Simulation summary

diamond cubic elemental silicon (space group Fd3̄m, No. 227), substitutional tantalum (Ta(Si)), charge 0, spin 1/2, about D2d symmetry, nucleus: Si with 4 Si at 2.35 to 2.36 Å, 5.98 Å from the atom with the most spin, mean of 8 alike by hybrid DFT (HSE06) (remark: the isotropic part lacks core polarization) => isotropic ²⁹Si hyperfine coupling a -0.97 MHz, axial ²⁹Si hyperfine coupling b (A∥ = a + 2b) -0.25 MHz
4H-carborundum, carbon–boron complex (Cᵢ–B(Si)), 4H polytype, charge 0, spin 1/2, on the hexagonal site of Si, about Cs symmetry, nucleus: Si with 4 C at 1.87 to 1.94 Å, 2.94 Å from the atom with the most spin, mean of 2 alike by DD-PBE0 on HSE06 geometries (remark: the isotropic part lacks core polarization) => isotropic ²⁹Si hyperfine coupling a -84.9 MHz, axial ²⁹Si hyperfine coupling b (A∥ = a + 2b) -5.54 MHz